First-principles data

Within r2SCAN meta-GGA, Fe$_{5}$Co$_{3}$ [R$\bar{3}$m, rhombohedral] is found to have a mean Bader basin volume (Fe) of 11.1 Å³ and a mean Bader basin volume (Co) of 11.9 Å³.
Within r2SCAN+U, Sr$_{2}$MnAlO$_{6}$ [Fm$\bar{3}$m, cubic] is found to have a mean Bader basin volume (Sr) of 14.6 Å³, a mean Bader basin volume (Mn) of 6.4 Å³, a mean Bader basin volume (Al) of 3.1 Å³ and a mean Bader basin volume (O) of 11.8 Å³.
Within r2SCAN+U, NaFeTiO$_{4}$ [Pmc2$_{1}$, orthorhombic] is found to have a mean Bader basin volume (Na) of 7.6 Å³, a mean Bader basin volume (Fe) of 7.7 Å³, a mean Bader basin volume (Ti) of 6.8 Å³ and a mean Bader basin volume (O) of 12.8 Å³.
Within r2SCAN meta-GGA, Na$_{2}$Al$_{2}$Se$_{3}$ [C2/m, monoclinic] is found to have a mean Bader basin volume (Na) of 10.1 Å³, a mean Bader basin volume (Al) of 9.0 Å³ and a mean Bader basin volume (Se) of 41.6 Å³.
C5H12CdCl3N [Cc] was studied in r2SCAN+rVV10, where its mean Bader basin volume (N) equals 12.0 Å³, its mean Bader basin volume (H) equals 5.6 Å³, its mean Bader basin volume (Cd) equals 15.8 Å³, its mean Bader basin volume (C) equals 8.4 Å³ and its mean Bader basin volume (Cl) equals 30.5 Å³.
Within r2SCAN meta-GGA, MgCu$_{6}$Ge$_{2}$ [P4/mmm, tetragonal] is found to have a mean Bader basin volume (Mg) of 6.9 Å³, a mean Bader basin volume (Cu) of 12.9 Å³ and a mean Bader basin volume (Ge) of 21.4 Å³.
Within r2SCAN+U, Y$_{2}$NpPuO$_{8}$ [P$\bar{1}$, triclinic] is found to have a mean Bader basin volume (Y) of 11.8 Å³, a mean Bader basin volume (Np) of 14.6 Å³, a mean Bader basin volume (Pu) of 14.3 Å³ and a mean Bader basin volume (O) of 12.5 Å³.
Hf$_{4}$Ni$_{4}$Si$_{7}$ [I4/mmm, tetragonal] was studied in r2SCAN meta-GGA, where its mean Bader basin volume (Hf) equals 13.6 Å³, its mean Bader basin volume (Ni) equals 12.1 Å³ and its mean Bader basin volume (Si) equals 15.1 Å³.
K$_{2}$AgVSe$_{4}$ [Fddd, orthorhombic] was studied in r2SCAN+rVV10, where its mean Bader basin volume (K) equals 21.8 Å³, its mean Bader basin volume (Ag) equals 22.7 Å³, its mean Bader basin volume (V) equals 10.6 Å³ and its mean Bader basin volume (Se) equals 36.7 Å³.
BaPdPtSn$_{2}$ [I$\bar{4}$m2, tetragonal] was studied in r2SCAN meta-GGA, where its mean Bader basin volume (Ba) equals 27.0 Å³, its mean Bader basin volume (Pd) equals 23.2 Å³, its mean Bader basin volume (Pt) equals 27.0 Å³ and its mean Bader basin volume (Sn) equals 24.9 Å³.
Within r2SCAN+U, CoMn$_{4}$O$_{8}$ [R$\bar{3}$m, rhombohedral] is found to have a mean Bader basin volume (Co) of 9.0 Å³, a mean Bader basin volume (Mn) of 7.8 Å³ and a mean Bader basin volume (O) of 13.7 Å³.
Within r2SCAN meta-GGA, Cr$_{5}$RuRh$_{6}$ [Immm, orthorhombic] is found to have a mean Bader basin volume (Cr) of 10.3 Å³, a mean Bader basin volume (Ru) of 14.6 Å³ and a mean Bader basin volume (Rh) of 16.1 Å³.
HfTi$_{2}$AlN [P4/mmm, tetragonal] was studied in r2SCAN meta-GGA, where its mean Bader basin volume (Hf) equals 16.2 Å³, its mean Bader basin volume (Ti) equals 12.0 Å³, its mean Bader basin volume (Al) equals 22.8 Å³ and its mean Bader basin volume (N) equals 11.6 Å³.
CaZr$_{4}$(PO$_{4}$)$_{6}$ [R$\bar{3}$, rhombohedral] was studied in r2SCAN meta-GGA, where its mean Bader basin volume (Ca) equals 13.9 Å³, its mean Bader basin volume (Zr) equals 10.1 Å³, its mean Bader basin volume (P) equals 2.8 Å³ and its mean Bader basin volume (O) equals 17.1 Å³.
MnZnAl$_{2}$ [I$\bar{4}$m2, tetragonal] was studied in r2SCAN meta-GGA, where its mean Bader basin volume (Mn) equals 15.5 Å³, its mean Bader basin volume (Zn) equals 16.6 Å³ and its mean Bader basin volume (Al) equals 12.0 Å³.
Within r2SCAN meta-GGA, InNbO4 [Pnc2] is found to have a mean Bader basin volume (In) of 11.6 Å³, a mean Bader basin volume (Nb) of 9.3 Å³ and a mean Bader basin volume (O) of 13.0 Å³.
Within r2SCAN meta-GGA, Y$_{2}$MnPdC [P4/mmm, tetragonal] is found to have a mean Bader basin volume (Y) of 15.4 Å³, a mean Bader basin volume (Mn) of 16.4 Å³, a mean Bader basin volume (Pd) of 31.4 Å³ and a mean Bader basin volume (C) of 15.1 Å³.
Within r2SCAN meta-GGA, Y$_{2}$Mg$_{3}$Ni$_{2}$ [Cmmm, orthorhombic] is found to have a mean Bader basin volume (Y) of 17.1 Å³, a mean Bader basin volume (Mg) of 22.6 Å³ and a mean Bader basin volume (Ni) of 24.2 Å³.
Within r2SCAN meta-GGA, GdRu$_{3}$B$_{2}$ [P6/mmm, hexagonal] is found to have a mean Bader basin volume (Gd) of 15.7 Å³, a mean Bader basin volume (Ru) of 15.8 Å³ and a mean Bader basin volume (B) of 8.0 Å³.
MoNiRh$_{2}$ [Pmmn, orthorhombic] was studied in r2SCAN meta-GGA, where its mean Bader basin volume (Mo) equals 12.6 Å³, its mean Bader basin volume (Ni) equals 10.9 Å³ and its mean Bader basin volume (Rh) equals 14.8 Å³.
Within r2SCAN meta-GGA, Ba2GeN2 [Cmce] is found to have a mean Bader basin volume (Ba) of 26.3 Å³, a mean Bader basin volume (Ge) of 22.6 Å³ and a mean Bader basin volume (N) of 18.4 Å³.
LiCa$_{2}$BiSe$_{4}$ [P2/m, monoclinic] was studied in r2SCAN+rVV10, where its mean Bader basin volume (Li) equals 4.2 Å³, its mean Bader basin volume (Ca) equals 13.8 Å³, its mean Bader basin volume (Bi) equals 22.8 Å³ and its mean Bader basin volume (Se) equals 36.5 Å³.
Within r2SCAN meta-GGA, Sc$_{5}$Ga$_{2}$Ge$_{2}$ [Cmce, orthorhombic] is found to have a mean Bader basin volume (Sc) of 12.3 Å³, a mean Bader basin volume (Ga) of 28.2 Å³ and a mean Bader basin volume (Ge) of 32.1 Å³.
AgCuPu$_{2}$O$_{8}$ [P$\bar{1}$, triclinic] was studied in r2SCAN+U, where its mean Bader basin volume (Ag) equals 14.7 Å³, its mean Bader basin volume (Cu) equals 9.7 Å³, its mean Bader basin volume (Pu) equals 14.4 Å³ and its mean Bader basin volume (O) equals 12.8 Å³.
YNi$_{3}$Ga$_{2}$ [P6/mmm, hexagonal] was studied in r2SCAN meta-GGA, where its mean Bader basin volume (Y) equals 15.1 Å³, its mean Bader basin volume (Ni) equals 14.9 Å³ and its mean Bader basin volume (Ga) equals 13.9 Å³.
Within r2SCAN meta-GGA, Rb$_{3}$Eu(BO$_{3}$)$_{2}$ [Pnnm, orthorhombic] is found to have a mean Bader basin volume (Rb) of 24.6 Å³, a mean Bader basin volume (Eu) of 15.4 Å³, a mean Bader basin volume (B) of 1.8 Å³ and a mean Bader basin volume (O) of 16.8 Å³.
Within r2SCAN meta-GGA, Sr$_{5}$Ge$_{3}$ [I4/mcm, tetragonal] is found to have a mean Bader basin volume (Sr) of 23.6 Å³ and a mean Bader basin volume (Ge) of 48.3 Å³.
Rb$_{2}$CePaTe$_{4}$ [P2/m, monoclinic] was studied in r2SCAN+rVV10, where its mean Bader basin volume (Rb) equals 29.8 Å³, its mean Bader basin volume (Ce) equals 23.4 Å³, its mean Bader basin volume (Pa) equals 25.1 Å³ and its mean Bader basin volume (Te) equals 50.7 Å³.
Within r2SCAN meta-GGA, VCu$_{2}$ [P6/mmm, hexagonal] is found to have a mean Bader basin volume (V) of 10.6 Å³ and a mean Bader basin volume (Cu) of 12.9 Å³.
Within r2SCAN+rVV10, GaLaBa2S5 [No. 36] is found to have a mean Bader basin volume (Ba) of 26.2 Å³, a mean Bader basin volume (La) of 21.1 Å³, a mean Bader basin volume (Ga) of 13.1 Å³ and a mean Bader basin volume (S) of 31.7 Å³.
Mn$_{2}$Pd$_{8}$Te [Immm, orthorhombic] was studied in r2SCAN meta-GGA, where its mean Bader basin volume (Mn) equals 11.4 Å³, its mean Bader basin volume (Pd) equals 17.3 Å³ and its mean Bader basin volume (Te) equals 17.6 Å³.
Within r2SCAN meta-GGA, Fe$_{2}$NiPt$_{8}$ [C2/m, monoclinic] is found to have a mean Bader basin volume (Fe) of 9.5 Å³, a mean Bader basin volume (Ni) of 10.3 Å³ and a mean Bader basin volume (Pt) of 16.3 Å³.